Heusler LiIrGa<sub>2</sub>, (221) surface
functional: r²SCAN
γ<sub>surf</sub>: 1.04 J/m²

Al1 Fe1 Li2 O4 (space group C222<sub>1</sub>), (110) surface
functional: r2SCAN+U
γ<sub>surf</sub>: 1.24 J/m²

Ag1 Li2 Sn1 (space group F-43m), (110) surface
functional: r²SCAN
γ<sub>surf</sub>: 0.76 J/m²

Cu3 Se2 Ta1 Te2 (space group Cmm2), (001) surface
functional: r2SCAN+rVV10
γ<sub>surf</sub>: 0.58 J/m²

Co8 Nb8 O48 Sn1 Sr15 (space group C2), (20-1) surface, spin-paired calculation
functional: r2SCAN+U
γ<sub>surf</sub>: 1.30 J/m²

Cu5 Ge2 Se7 (space group C2), (31-1) surface
functional: r²SCAN
γ<sub>surf</sub>: 0.47 J/m²

Pd3Cu2 (space group P4/mmm), (110) surface
functional: r²SCAN
γ<sub>surf</sub>: 1.72 J/m²

Li1 Mg1 O4 V1 (space group Cmcm), (010) surface
functional: r²SCAN
γ<sub>surf</sub>: 0.72 J/m²